Simulation summary

Within PBEsol, TiAu4 (001) (space group I4/m, No. 87) (t_film = 4.0 Å) is found to have an average distance from each atom to its closest neighbor of 2.659 angstrom, a film thickness t from the outermost nuclear positions of 2.106 angstrom and a minimum interatomic distance of 2.659 angstrom.

Within PBE, brookite TiO2 (010) (t_film = 9.3 Å) is found to have an ionisation energy of 7.90 eV. In experiments on TiO2 (phase not stated), the ionisation energy is 7.3 eV.

Within PET-OMat-S (machine-learned potential), HfTiGe2Si2 (space group C2, No. 5) is found to have a frequency of the lowest Γ-point optical mode (negative values denote imaginary frequencies) of 114.4 cm-1.

A sheet of GeBi2S2Te2 (space group R3m) (1 layer) was studied in rev-vdW-DF2, where its heat of formation equals -0.25 eV per atom.

A two-dimensional crystal of Sb2SSeTe (space group R3m, No. 160) (1L nanosheet) was studied in PBE+D3(BJ), where its average distance from each atom to its closest neighbor equals 2.824 angstrom, its geometric thickness (center to center of the outermost atoms) equals 7.062 angstrom and its lattice parameter along the a axis equals 4.044 angstrom.

Within PBEsol, spinel MgCr2O4 (remark: not the ground state) is found to have a directional harmonic mean hole mass ⟨1/mh*⟩⁻¹ of 3.068 m0 and a maximum atom-resolved spin moment of 2.835 Bohr magnetons. Measurements on it find an ordered moment of 2.63 μB (for Cr, 4.2 K).

Within PBE+D3(BJ), the neutral point defect V_Ge in GeS2 (space group I-42d, No. 122) (Ge-rich limit, 24-atom supercell) is found to have a defect formation enthalpy ΔHf of 3.04 eV.

Within LDA, the point defect Fe_Ga (site 2 of 8) in Ga8Te2Se3S3 (space group P3m1, No. 156) (1/24 substitution) (remark: doubtful: the moment doesn't fit the electron count, so bands are partly filled on this k-mesh) is found to have a cell spin magnetic moment of 4.033 Bohr magnetons and a maximum atom-resolved spin moment of 3.264 Bohr magnetons.

Ga substituting for Si in diamond cubic Si (space group Fd-3m) (1 in 32) was studied in GFN1-xTB (tight binding), where its calculated widest band gap in the vicinity of the Fermi level equals 0.405 eV and its calculated energy gap between occupied and unoccupied states equals 0.000 eV. In the lab, undoped Si (adamantine, Fd-3m) shows a band gap of 1.12 eV (300 K).

Within LDA, rutile SnO2 (space group P42/mnm, No. 136) is found to have a calculated band gap of 0.60 eV. Experimentally, SnO2 (P42/mnm) has a band gap of 3.5 eV (approximate).

Within WC, Hf2TiC3 (010) (space group Immm, No. 71) (t_film = 4.5 Å) (remark: doubtful: the k-mesh, or the interpolation on it, may be too coarse) is found to have a D(E) averaged from about 0.2 eV below to about 0.2 eV above EF of 0.130 states/eV per atom.

NiFe (110) (space group P4mm, No. 99) (t_film = 5.3 Å) was studied in PBE, where its D(E) averaged from about 0.2 eV below to about 0.2 eV above EF equals 1.171 states/eV per atom, its near-EF spin polarization equals -63.43 % and its maximum atom-resolved spin moment equals 3.003 Bohr magnetons.

A neutral P vacancy (site 2 of 2) in Ga4P3As (space group P-4m2) (32-atom cell) was studied in PW91 (remark: doubtful), where its cell spin magnetic moment equals 0.001 Bohr magnetons and its maximum atom-resolved spin moment equals 0.000 Bohr magnetons.

zinc-blende SiGe (space group F-43m, No. 216) was studied in GW (G0W0@PBE), where its calculated band gap equals 1.00 eV. Experimentally, Si0.5Ge0.5 (alloy, amorphous) has an optical gap of 1.45 eV (film, hydrogenated a-Si,Ge:H, about 50 at.% Ge, glow discharge, Tauc plot).

PtNiSi2 (010) (space group Pmc21, No. 26) (t_film = 11.6 Å) was studied in r2SCAN, where its vacuum work function equals 4.69 eV.

The point defect Li_Mg (3-fold site) in Mg2AsI (space group P3m1, No. 156) (at a (0001) biaxial strain of -0.75% (ordered structure's axes), site fraction 1/18) was studied in PBE, where its calculated widest band gap in the vicinity of the Fermi level equals 0.950 eV and its calculated energy gap between occupied and unoccupied states equals 0.000 eV.